crystal	case	theory	remark	¹³C hyperfine A-tensor eigenvalue closest to zero [MHz]	¹³C hyperfine tensor eigenvalue with the second-largest absolute value [MHz]	¹³C hyperfine tensor eigenvalue with the largest absolute value [MHz]	core-polarization contribution to the ¹³C isotropic hyperfine coupling constant [MHz]
4H-silicon carbide	O–P complex (O_i–P_C), 4H polytype, charge 0, spin 1/2, on the quasi-cubic site of C, about C1 symmetry, nucleus: C with 4 Si at 1.86 to 1.90 Å, 5.4 Å from the atom with the most spin	HSE06 hybrid DFT	this charge is never the stable one; probably depends on the cell's size; sensitive to the k-mesh; rough, as it's sensitive to the k-mesh	36.8	37.3	39.4	0.39